## wurtzite GaN, Ti interstitial, charge +2, spin 1, about C3v symmetry, nucleus: Ga with 4 N at 1.94 to 1.98 Å, 3.79 Å from the atom with the most spin, mean of 3 alike
HSE06 results
remark: the isotropic part lacks core polarization
isotropic ⁶⁹Ga hyperfine coupling a: 8.29 MHz
axial ⁶⁹Ga hyperfine coupling b (A∥ = a + 2b): 0.45 MHz

## β-Ga2O3 (C2/m), C on O's site next to a vacancy of O, charge +1, spin 1/2, on the O site with 3 Ga at a mean 1.91 Å and the O site with 4 Ga at a mean 2.01 Å, about Cs symmetry, nucleus: Ga with 4 O at 1.88 to 2.17 Å and 1 C at 1.91 Å, 1.91 Å from the atom with the most spin, mean of 2 alike
HSE06 results
remark: this charge is never the stable one; the isotropic part lacks core polarization
isotropic ⁶⁹Ga hyperfine coupling a: -203 MHz
axial ⁶⁹Ga hyperfine coupling b (A∥ = a + 2b): 4.05 MHz

## GaInO₄Zn (P2/m), substitutional Mg impurity at the Zn site complexed with a Zn-on-Ga antisite defect, Ga and Zn ordered in rows, charge 0, spin 1/2, about C1 symmetry, nucleus: Ga with 5 O at 1.88 to 2.00 Å, 1.94 Å from the atom with the most spin
r2SCAN on HSE06 geometries results
remark: the isotropic part lacks core polarization; in a test radical the isotropic part was over 25% off the all-electron value
isotropic ⁶⁹Ga hyperfine coupling a: -55.4 MHz
axial ⁶⁹Ga hyperfine coupling b (A∥ = a + 2b): 0.78 MHz